Calculated properties

RPBE run on Al5 W1 (P6322), C–vacancy defect pair (C_i–V_Al), V_Al at Wyckoff 2d (remark: not checked against measurements) finished: formation energy relative to the most stable C site in the extreme Al-rich limit, where a native defect has zero formation energy = 1.40 eV, formation energy relative to the most stable C site in the extreme W-rich limit, where a native defect has zero formation energy = 0.92 eV, formation energy above that of the most favorable C site, for chemical potentials at the middle of their allowed range = 1.16 eV
RPBE run on Al2 Ca1 (Fd-3m), rearranged defect that began as C on Ca's site (remark: not checked against measurements; a host atom left its site as it relaxed) finished: formation energy relative to the most stable C site in the extreme Al-rich limit, where a native defect has zero formation energy = 0.37 eV, formation energy relative to the most stable C site in the extreme Ca-rich limit, where a native defect has zero formation energy = 2.33 eV, formation energy above that of the most favorable C site, for chemical potentials at the middle of their allowed range = 1.35 eV